We ran r2SCAN+U on trigonal Cs₃CeP₂O₈ [P3̄m1, No. 164] and found that its rigidity modulus is 20 GPa and its modulus of elasticity is 53 GPa. When cubic CdIn₂S₄ (cadmium indium sulfide) [Fd3̄m, No. 227] is calculated with DFT-r2SCAN, the rigidity modulus is 24 GPa and the modulus of elasticity is 66 GPa. When cubic Sn₇Co₁₆Fe₈P [Fm3̄m, No. 225] is calculated with DFT-r2SCAN, the rigidity modulus is 86 GPa and the modulus of elasticity is 224 GPa. We ran DFT-r2SCAN on cubic Ru₁₅Ti₁₆Sb [Fm3̄m, No. 225] and found that its rigidity modulus is 109 GPa and its modulus of elasticity is 281 GPa. We ran DFT-r2SCAN on cubic ZrSc₃C₃ [I4₁32, No. 214] and found that its rigidity modulus is 94 GPa and its modulus of elasticity is 227 GPa. We ran r2SCAN+rVV10 on BaSnN2 [P212121] and found that its rigidity modulus is 39 GPa and its modulus of elasticity is 103 GPa. We ran r2SCAN+rVV10 on cubic AgScSi [F4̄3m, No. 216] and found that its rigidity modulus is 42 GPa and its modulus of elasticity is 110 GPa. We ran DFT-r2SCAN on trigonal RuMgS₂ [P3̄m1, No. 164] and found that its rigidity modulus is 61 GPa and its modulus of elasticity is 156 GPa. We ran r2SCAN+rVV10 on RhCuGa2 [Cmme] and found that its rigidity modulus is 84 GPa and its modulus of elasticity is 217 GPa. We ran DFT-r2SCAN on tetragonal ZnMg₃O₄ [I4/mmm, No. 139] and found that its rigidity modulus is 118 GPa and its modulus of elasticity is 289 GPa. We ran DFT-r2SCAN on monoclinic Ba₃Te₂O₇ [C2/c, No. 15] and found that its rigidity modulus is 21 GPa and its modulus of elasticity is 55 GPa. We ran DFT-r2SCAN on rhombohedral NpAgO₄ [R3̄m, No. 166] and found that its rigidity modulus is 19 GPa and its modulus of elasticity is 53 GPa. We ran DFT-r2SCAN on monoclinic V₄Ba₃O₁₃ [C2/c, No. 15] and found that its rigidity modulus is 15 GPa and its modulus of elasticity is 41 GPa. When tetragonal Nb₂TiScC₃N [P4/nmm, No. 129] is calculated with DFT-r2SCAN, the rigidity modulus is 202 GPa and the modulus of elasticity is 485 GPa. When Tb5Ag2Sb [Pna21] is calculated with r2SCAN+rVV10, the rigidity modulus is 15 GPa and the modulus of elasticity is 42 GPa. When CuAlF6 [R-3] is calculated with DFT-r2SCAN, the rigidity modulus is 59 GPa and the modulus of elasticity is 131 GPa. When tetragonal LaOBr (lanthanum oxybromide) [P4/nmm, No. 129] is calculated with r2SCAN+rVV10, the rigidity modulus is 34.8 GPa and the modulus of elasticity is 87.4 GPa. When hexagonal SrO (strontia) [P6₃/mmc, No. 194] is calculated with DFT-r2SCAN, the rigidity modulus is 53 GPa and the modulus of elasticity is 133 GPa. Experimentally, SrO (Fm-3m) has a shear modulus of 58.7 GPa. Experimentally, SrO (cubic, Fm-3m) has a Young's modulus of 143 GPa (293 K, polycrystal average from single-crystal data). We ran r2SCAN+U on trigonal Mn₈ZnCa₇Te₈O₄₈ [P312, No. 149] and found that its rigidity modulus is 60 GPa and its modulus of elasticity is 153 GPa. We ran DFT-r2SCAN on orthorhombic ZnBaOTe [Cmcm, No. 63] and found that its rigidity modulus is 29 GPa and its modulus of elasticity is 72 GPa. When β-silicon nitride is calculated with r2SCAN+rVV10, the rigidity modulus is 130 GPa and the modulus of elasticity is 334 GPa. Measurements on it find a shear modulus of 123 GPa (β) and a Young's modulus of 310 GPa (β, ceramic, isotropic polycrystal). When rhombohedral Re₃WZr₂ [R3̄, No. 148] is calculated with DFT-r2SCAN, the rigidity modulus is 75 GPa and the modulus of elasticity is 205 GPa. When tetragonal WBe₃N₄ [I4̄2m, No. 121] is calculated with DFT-r2SCAN, the rigidity modulus is 115 GPa and the modulus of elasticity is 288 GPa. When trigonal Y₂TeO₆ [P321, No. 150] is calculated with DFT-r2SCAN, the rigidity modulus is 49 GPa and the modulus of elasticity is 131 GPa.